At the r²SCAN+rVV10 level, Ca11Bi10 (I4/mmm) shows an average net Bader charge per Ca atom of 1.38 e and an average net Bader charge per Bi atom of -1.52 e. According to r²SCAN+U, NiSnTaO<sub>6</sub> (No. 102) has a m<sub>e</sub>* (DOS) of 5.2 m₀, an electron effective density of states (Nc) at 300 K of 3e+20 per cm³, an energy difference from the first conduction band to the next with the same spin of 0.00 eV, an energy offset to the CBM of the other spin channel of 2.17 eV, a m<sub>h</sub>* of 1.6 m₀ and a hole DOS effective mass of 2.7 m₀. At the DFT (r2SCAN) level, Sc<sub>5</sub>Sb<sub>3</sub>S (No. 193) shows a theoretical electronic band gap of 0.00 eV. According to DFT (r2SCAN), Cr<sub>3</sub>Mn<sub>2</sub>N (No. 76) has a plasma frequency of 0.72 eV, an RMS Fermi velocity of 0.95 ×10⁵ m/s, a ρλ of 95.4 ×10⁻¹⁶ Ω m², a lowest free-carrier plasma energy of 0.72 eV, a highest plasma frequency ω<sub>p</sub> in any direction of 0.73 eV and a best-axis ρλ of 89.3 ×10⁻¹⁶ Ω m². According to DFT (r2SCAN), Ag<sub>9</sub>Ge<sub>2</sub>O<sub>8</sub>(NO<sub>3</sub>) (No. 1) has a hull distance of 3 meV/atom, an atomisation energy per atom of 3.65 eV/atom and a density of 6.54 g cm⁻³. According to DFT (r2SCAN), Zn<sub>3</sub>In<sub>2</sub>O<sub>6</sub> (No. 11) has a heat of formation of -1.69 eV/atom. According to DFT (r2SCAN), NbMn4Al (F-43m) has a L* (CIELAB colour) of 83, a redness (a*) of 1, a b* of 3 and a chroma in the CIE L*a*b* colour space of 3. At the r²SCAN+rVV10 level, K2PmDyS4 (P2/m) (remark: 4f levels left out) shows a hull distance of 4 meV/atom and a density of 4.07 g cm⁻³. At the DFT (r2SCAN) level, Ni<sub>3</sub>Pt<sub>4</sub>Zn (No. 139) shows a slope of ln(magnetic moment) vs. ln(volume) of 0.83 and an inverse volume compressibility of 222 GPa. At the r²SCAN shifted to the HSE06 gap level, Na<sub>2</sub>TiTe<sub>3</sub>O<sub>12</sub> (No. 12) shows a long-wavelength limit of the optical refractive index n<sub>∞</sub> of 1.85, an optical dielectric constant of 3.41, a real part of the complex refractive index at 589 nm of 1.90, a long-wavelength birefringence of 0.085, a birefringence (λ = 589 nm) of 0.104 and an Abbe no. of 23. According to DFT (r2SCAN), Sr4Pt2Ag (Cm) has a strontium 4d density of states at the Fermi energy per eV per strontium atom of 0.35, a platinum 5d density of states at the Fermi energy per eV per platinum atom of 0.072 and a silver 4d density of states at the Fermi energy per eV per silver atom of 0.014. According to DFT (r2SCAN), TiV<sub>3</sub>Mo<sub>3</sub> (No. 2) has a shortest V–V bond length of 2.58 angstrom, a shortest Mo–Mo bond length of 2.61 angstrom, a NN V–Mo separation of 2.62 angstrom and a NN Ti–Mo separation of 2.65 angstrom. According to DFT (r2SCAN), Eu<sub>2</sub>Fe<sub>2</sub>Ge<sub>2</sub>C (No. 12) has an avg. Bader vol. (Eu) of 19.1 Å^3, an avg. Bader vol. (Fe) of 13.8 Å^3, an avg. Bader vol. (Ge) of 23.5 Å^3 and an avg. Bader vol. (C) of 14.1 Å^3. At the DFT (r2SCAN) level, KYP<sub>2</sub>O<sub>6</sub> (No. 15) shows a m<sub>e</sub>* (DOS) of 1.2 m₀, an electron effective density of states (Nc) at 300 K of 3.2e+19 per cm³, a gap to the next-higher conduction band of 0.52 eV, a m<sub>h</sub>* of 4.0 m₀, a hole DOS effective mass of 5.8 m₀ and an effective density of states in the valence band at 300 K of 3.5e+20 per cm³. At the DFT (r2SCAN) level, Ti<sub>2</sub>MoSi (No. 123) shows a NN Ti–Mo separation of 2.70 angstrom and a NN Ti–Si separation of 2.70 angstrom. At the DFT (r2SCAN) level, Ba2BiTaO6 (C2/m) shows a magnitude of e²qQ/h at the Bi site of 7.43 MHz, a frequency of the uppermost Bi NQR line of 1.14 MHz, an electric field gradient (EFG) V<sub>zz</sub> at tantalum nuclei of 1.47 ×10²¹ V/m², a η<sub>Q</sub>(Ta) of 0.80, a magnitude of e²qQ/h at the Ta site of 113 MHz and a frequency of the uppermost Ta NQR line of 22.6 MHz. At the r²SCAN+SOC level, Ba2As2TeO9 (P-1) shows a spin splitting ΔE<sub>VB</sub> of 0.00 meV, a spin-splitting coefficient α<sub>VB</sub> of 0.00 eV Å, a SOC-induced conduction-band spin splitting of 0.00 meV and a spin-splitting coefficient α for conduction electrons of 0.00 eV Å. According to r²SCAN+U+rVV10, PbMoCl<sub>6</sub> (No. 15) has an electron effective mass m* of 15.00 m₀. According to DFT (r2SCAN), Sc<sub>4</sub>In<sub>3</sub>Ge (No. 25) has an average net Bader charge per Sc atom of 1.47 e, an average net Bader charge per In atom of -1.39 e and an average net Bader charge per Ge atom of -1.69 e. According to r²SCAN+U shifted to the HSE06 gap, KWF<sub>5</sub> (No. 15) has a real part of the refractive index for E ∥ c at 589 nm of 1.45, an index of refraction for b-polarized light (589 nm) of 1.48 and a RI (589 nm, ⊥ bc plane) of 1.49. According to r²SCAN+rVV10, LaInSe2 (Amm2) has a density of 6.53 g cm⁻³. According to r²SCAN+rVV10, Rb<sub>2</sub>KIrCl<sub>6</sub> (No. 164) has an in-plane (ab) electron effective mass of 1.0 m₀ and an effective electron mass in the c direction of 9.1 m₀. According to r²SCAN+U, K2Co2PtO6 (C2/m) has an atomic volume of 12.5 Å^3/atom. At the DFT (r2SCAN) level, CaIrIn<sub>2</sub>Al<sub>2</sub> (No. 51) shows a L* (CIELAB colour) of 80, a redness (a*) of 0.00, a b* of -4 and a chroma in the CIE L*a*b* colour space of 4. According to DFT (r2SCAN), YCuGa3 (I-4m2) has a K<sub>0</sub> of 96 GPa. According to r²SCAN+rVV10, SrCaMgBr<sub>6</sub> (No. 163) has an atomic volume of 31.6 Å^3/atom. According to DFT (r2SCAN), Ba<sub>2</sub>Ti<sub>3</sub>Ir<sub>4</sub>O<sub>18</sub> (No. 14) has a NN Ti–O separation of 1.81 angstrom, a NN Ir–O separation of 1.84 angstrom and a NN Ba–O separation of 2.77 angstrom. According to r²SCAN+U, Na<sub>3</sub>Ba<sub>2</sub>UO<sub>6</sub> (No. 12) has a J<sub>s</sub> of 0.057 T. According to DFT (r2SCAN), ErIrGe (No. 62) has an average imaginary part of the interband relative permittivity (800–2500 nm) of 22. At the DFT (r2SCAN) level, Cu2V2O7 (C2/c) shows an electron effective mass m* of 3.20 m₀. According to DFT (r2SCAN), SrNbO2N (P42/mcm) has a NN Nb–O separation of 2.02 angstrom, a NN Nb–N separation of 2.03 angstrom, a NN Sr–O separation of 2.69 angstrom and a NN Sr–N separation of 2.71 angstrom. According to DFT (r2SCAN), Y<sub>2</sub>NiPt<sub>3</sub>Ge<sub>4</sub> (No. 115) has a ρλ figure of merit along the worst transport axis of 15.9 ×10⁻¹⁶ Ω m².